Computed values

HSE06 predicts that Mg2TeO5 (Cmcm) has a calculated least direct gap of 4.31 eV, a calculated band gap with spin-orbit coupling of 4.32 eV, a density of 4.38 g/cm³ and an energy above competing phases of 32 meV/atom.